Calculated properties

Formula & Symmetry & System & Method & Remark & Result \\
\hline
orthorhombic CrIr$_2$Rh(100) slab & Ama2 & 8.5 Å slab & PBEsol & doubtful & N(E) within ~0.2 eV of E$_F$ 1.059 states/eV per atom; electron spin polarization in an energy window around E$_F$ 4.38 %; highest spin moment of any atom 1.977 Bohr magnetons \\
Sc2IrPt & P4/mmm & (110) surface, 4.5 Å film & PBEsol & doubtful & N(E) within ~0.2 eV of E$_F$ 0.665 states/eV per atom \\
Pu2Rh2In & P4/mbm & - & LDA & - & N(E) within ~0.2 eV of E$_F$ 2.803 states/eV per atom; electron spin polarization in an energy window around E$_F$ 81.76 %; highest spin moment of any atom 4.521 Bohr magnetons \\
monoclinic K$_2$N$_2$Cl(010) slab & C2/m & 12.6 Å slab & PBEsol & - & N(E) within ~0.2 eV of E$_F$ 0.544 states/eV per atom \\
tetragonal BaRh$_2$GeP(100) slab & I4mm & 8.0 Å slab & LDA & - & N(E) within ~0.2 eV of E$_F$ 0.504 states/eV per atom \\
Sc3Pd2Zn & P4/mmm & (110) surface, 4.7 Å film & PBEsol & doubtful & N(E) within ~0.2 eV of E$_F$ 0.911 states/eV per atom \\
Li2NiIn & F-43m & (110) surface, 10.8 Å film & WC & - & N(E) within ~0.2 eV of E$_F$ 0.478 states/eV per atom \\
monoclinic Ti$_3$GaC & C2/m & - & LDA & - & N(E) within ~0.2 eV of E$_F$ 0.839 states/eV per atom \\
L12 TaIr$_3$(311) slab & Pm$\bar{3}$m & 3.5 Å slab & PBEsol & - & N(E) within ~0.2 eV of E$_F$ 1.359 states/eV per atom \\
Ir3RhAl4 & I4/mmm & (100) surface, 4.2 Å film & HSE06 & - & N(E) within ~0.2 eV of E$_F$ 0.475 states/eV per atom \\
Heusler ScPd2In & Fm-3m & (110) surface, 6.9 Å film & rVV10 & - & N(E) within ~0.2 eV of E$_F$ 0.687 states/eV per atom \\
orthorhombic Au$_2$ZnAl$_2$(010) slab & Pmmn & 4.3 Å slab & SOGGA & - & N(E) within ~0.2 eV of E$_F$ 0.399 states/eV per atom \\